Simulation summary

Calculations on a (101)-oriented surface of CaFe2O4-type strontium scandate (terminated by a half-occupied layer of O, with Sc beneath and, on the other side, O-terminated, with ScO, a half-occupied layer of O and SrO beneath) with r²SCAN yield a surface energy averaged over both terminations of 1.46 J m-2, an occupied surface-state energy relative to the VBM of 0.36 eV and a half the trace of the mean surface stress tensor (tensile positive) of -0.3 N/m. With r²SCAN, we obtain for the (110) surface of Y5Ga3 (space group C2/m) (ending in Y over Y and Y and, on the other side, ending in Y2Ga2 over Y) a surface energy averaged over both terminations of 1.17 J m-2 and a half the trace of the mean surface stress tensor (tensile positive) of 0.6 N/m. Calculations on the (100) surface of PrNi2In (space group Pmma) (ending in PrNiIn over Ni and, on the other side, ending in Ni over PrNiIn) with r²SCAN yield a surface energy averaged over both terminations of 1.34 J m-2 and a half the trace of the mean surface stress tensor (tensile positive) of 1.0 N/m. With r²SCAN, we obtain for a (011)-oriented surface of LaY7O12 (space group I212121) (O-terminated, with YO beneath and, on the other side, Y-terminated, with O beneath) a surface energy averaged over both terminations of 1.28 J m-2, an occupied surface-state energy relative to the VBM of 0.21 eV, an unoccupied surface-state depth (E_c − E_ss) of 0.65 eV and a half the trace of the mean surface stress tensor (tensile positive) of 0.3 N/m. Calculations on a (0001)-oriented surface of Zr3O (space group R-3c) (O-terminated, with 3 Zr beneath and, on the other side, terminated by 3 Zr, with O beneath) with r²SCAN yield a surface energy averaged over both terminations of 1.94 J m-2 and a half the trace of the mean surface stress tensor (tensile positive) of 0.9 N/m. Calculations on a (10-10)-oriented surface of Pt2Ga3 (space group P-3m1) (PtGa-terminated, with PtGa beneath and, on the other side, Ga-terminated, with PtGa beneath) with r²SCAN yield a surface energy averaged over both terminations of 1.11 J m-2 and a half the trace of the mean surface stress tensor (tensile positive) of 1.5 N/m. With r²SCAN, we obtain for the (100) surface of Ru2NbAl (space group Fm-3m) (ending in 2 Ru over NbAl and, on the other side, ending in NbAl over 2 Ru) a surface energy averaged over both terminations of 3.30 J m-2 and a half the trace of the mean surface stress tensor (tensile positive) of 3.4 N/m. With r²SCAN, we obtain for the (100) surface of Nb3S5 (space group P1) (ending in S over NbS, S, S, Nb and Nb and, on the other side, ending in Nb over S, S, NbS, S and NbS) a surface energy averaged over both terminations of 0.94 J m-2 and a half the trace of the mean surface stress tensor (tensile positive) of 0.8 N/m. Calculations on a (311)-oriented surface of SiAs4Se8 (space group F-43m) (As-terminated, with a half-occupied layer of Se and As beneath and, on the other side, terminated by a half-occupied layer of Se, with Si and 2 As beneath) with r²SCAN+rVV10 yield a surface energy averaged over both terminations of 0.30 J m-2 and a half the trace of the mean surface stress tensor (tensile positive) of 0.4 N/m. Calculations on the (101) surface of TaNbSi2As2 (space group P4mm) (ending in As over Si) with r²SCAN yield a surface energy averaged over both terminations of 1.92 J m-2 and a half the trace of the mean surface stress tensor (tensile positive) of 2.2 N/m. Calculations on a (110)-oriented surface of Li23Sr6 (space group Fm-3m) (terminated by a half-occupied layer of Li, with 2 Sr beneath and, on the other side, terminated by a half-occupied layer of Li, with Li11Sr2 beneath) with r²SCAN yield a surface energy averaged over both terminations of 0.46 J m-2 and a half the trace of the mean surface stress tensor (tensile positive) of 0.1 N/m. With r²SCAN+rVV10, we obtain for the (10-11) surface of Ba4Cr2US9 (space group P321) (ending in BaS over BaS and Cr and, on the other side, ending in BaS over Cr) a surface energy averaged over both terminations of 0.93 J m-2 and a half the trace of the mean surface stress tensor (tensile positive) of 0.2 N/m. With r²SCAN, we obtain for a (110)-oriented surface of Cu2HgSnSe3S (space group Cm) (terminated by a half-occupied layer of Hg, with Se beneath) a surface energy averaged over both terminations of 0.37 J m-2 and a half the trace of the mean surface stress tensor (tensile positive) of 0.0 N/m. With r²SCAN+rVV10, we obtain for a (001)-oriented surface of Mg2Sn2As3P (space group C2) (Mg-terminated, with As beneath and, on the other side, As-terminated, with Mg beneath) a surface energy averaged over both terminations of 0.99 J m-2 and a half the trace of the mean surface stress tensor (tensile positive) of 1.8 N/m. With r²SCAN, we obtain for the (11-20) surface of Sc6NiTe2 (space group P-62m) (ending in 2 Sc over NiTe2 and, on the other side, ending in Sc over 2 Sc) a surface energy averaged over both terminations of 0.98 J m-2 and a half the trace of the mean surface stress tensor (tensile positive) of 0.5 N/m. With r²SCAN, we obtain for a (10-1)-oriented surface of Cu3Co(PO4)4 (space group Pm) (O-terminated, with 2 O beneath and, on the other side, terminated by 3 O, with Cu beneath) a surface energy averaged over both terminations of 0.37 J m-2 and a half the trace of the mean surface stress tensor (tensile positive) of 0.3 N/m.